Calculated properties

We ran PBEsol on W(N) Σ3 (112)/[1-10] symmetric tilt grain boundary, bcc W host with N at the boundary (0.74 nm² per solute atom) (remark: the same calculation in r2SCAN missed its lab check) and found that its lowest segregation energy, referenced to an interstitial site in bulk W (negative values favour segregation) is -1.82 eV.